First-principles data

Si: silicon with 4 Si added, in charge state +2, structure f077d5 was studied in DFT (r2SCAN), where its relative energy (starting structure = 0) equals -0.73 eV.